Formula  Symmetry  Functional  Result
rhombohedral calcium osmium fluoride CaOsF6  R-3  r²SCAN  average Bader volume of Ca 12.0 Å^3; average Bader volume of Os 12.0 Å^3; average Bader volume of F 16.1 Å^3
monoclinic potassium uranium tin selenide K2USnSe4  P2/m  r2SCAN+rVV10  average Bader volume of K 21.7 Å^3; average Bader volume of U 21.5 Å^3; average Bader volume of Sn 24.1 Å^3; average Bader volume of Se 37.6 Å^3
tetragonal intermetallic SrAg8Zn4  I4/mmm  r²SCAN  average Bader volume of Sr 18.2 Å^3; average Bader volume of Ag 19.5 Å^3; average Bader volume of Zn 14.4 Å^3
cubic double perovskite Sr2ScTaO6  -  r²SCAN  average Bader volume of Sr 16.7 Å^3; average Bader volume of Sc 7.9 Å^3; average Bader volume of Ta 8.7 Å^3; average Bader volume of O 13.8 Å^3
cubic intermetallic MgNiRhAl  F-43m  r²SCAN  average Bader volume of Mg 4.8 Å^3; average Bader volume of Ni 16.8 Å^3; average Bader volume of Rh 24.3 Å^3; average Bader volume of Al 6.9 Å^3
orthorhombic CrSbF4  Pmn21  r2SCAN+U  average Bader volume of Cr 10.1 Å^3; average Bader volume of Sb 27.1 Å^3; average Bader volume of F 15.4 Å^3
quadruple perovskite TmCu3Mn4O12  -  r2SCAN+U  average Bader volume of Tm 11.4 Å^3; average Bader volume of Cu 9.4 Å^3; average Bader volume of Mn 6.7 Å^3; average Bader volume of O 10.3 Å^3
tetragonal intermetallic YRh4ZnGa2  P4/mmm  r²SCAN  average Bader volume of Y 12.3 Å^3; average Bader volume of Rh 17.6 Å^3; average Bader volume of Zn 10.8 Å^3; average Bader volume of Ga 12.7 Å^3
La4RuSn2  C2/m  r²SCAN  average Bader volume of La 26.3 Å^3; average Bader volume of Ru 31.3 Å^3; average Bader volume of Sn 40.1 Å^3
Sr2PdO4  I4/mmm  r²SCAN  average Bader volume of Sr 16.5 Å^3; average Bader volume of Pd 10.2 Å^3; average Bader volume of O 13.5 Å^3
Au2GaGe  R3m  r²SCAN  average Bader volume of Au 23.2 Å^3; average Bader volume of Ga 14.3 Å^3; average Bader volume of Ge 16.4 Å^3
orthorhombic cesium potassium plutonium bromide Cs2KPuBr5  Cmc21  r2SCAN+U  average Bader volume of Cs 40.5 Å^3; average Bader volume of K 22.5 Å^3; average Bader volume of Pu 26.3 Å^3; average Bader volume of Br 45.6 Å^3
rhombohedral copper manganese titanium sulfide Cu2Mn3TiS8  R-3m  r²SCAN  average Bader volume of Cu 13.4 Å^3; average Bader volume of Mn 9.7 Å^3; average Bader volume of Ti 8.9 Å^3; average Bader volume of S 22.6 Å^3
rhombohedral KLi2SbI6  R-3  r2SCAN+rVV10  average Bader volume of K 23.1 Å^3; average Bader volume of Li 4.2 Å^3; average Bader volume of Sb 22.8 Å^3; average Bader volume of I 51.7 Å^3
tetragonal thallium silver gallium telluride TlAg2GaTe4  I-4  r2SCAN+rVV10  average Bader volume of Tl 29.7 Å^3; average Bader volume of Ag 25.5 Å^3; average Bader volume of Ga 18.3 Å^3; average Bader volume of Te 39.9 Å^3
monoclinic potassium thallium ruthenium oxide K3Tl3RuO8  C2/m  r²SCAN  average Bader volume of K 18.6 Å^3; average Bader volume of Tl 17.9 Å^3; average Bader volume of Ru 10.6 Å^3; average Bader volume of O 14.3 Å^3
ErMoB3  P21/m  r²SCAN  average Bader volume of Er 14.5 Å^3; average Bader volume of Mo 14.2 Å^3; average Bader volume of B 9.2 Å^3
triclinic KUI2Br8  P-1  r2SCAN+rVV10  average Bader volume of K 22.2 Å^3; average Bader volume of U 18.6 Å^3; average Bader volume of I 46.1 Å^3; average Bader volume of Br 39.0 Å^3
TlUTe2Cl  P21/m  r2SCAN+rVV10  average Bader volume of Tl 32.7 Å^3; average Bader volume of U 22.3 Å^3; average Bader volume of Te 43.5 Å^3; average Bader volume of Cl 34.5 Å^3
tetragonal CsNiPS4  I4/mcm  r2SCAN+rVV10  average Bader volume of Cs 37.7 Å^3; average Bader volume of Ni 16.7 Å^3; average Bader volume of P 10.7 Å^3; average Bader volume of S 32.2 Å^3
orthorhombic Sr3B2N4  Immm  r²SCAN  average Bader volume of Sr 18.2 Å^3; average Bader volume of B 3.7 Å^3; average Bader volume of N 20.6 Å^3
monoclinic Y6InGe2Te3  C2/m  r2SCAN+rVV10  average Bader volume of Y 17.0 Å^3; average Bader volume of In 39.8 Å^3; average Bader volume of Ge 36.2 Å^3; average Bader volume of Te 40.9 Å^3
orthorhombic iridium indium boride Ir2InB2  Fddd  r²SCAN  average Bader volume of Ir 18.7 Å^3; average Bader volume of In 16.2 Å^3; average Bader volume of B 7.8 Å^3
orthorhombic barium magnesium mercury fluoride BaMgHgF6  Imma  r²SCAN  average Bader volume of Ba 24.7 Å^3; average Bader volume of Mg 4.3 Å^3; average Bader volume of Hg 17.4 Å^3; average Bader volume of F 14.2 Å^3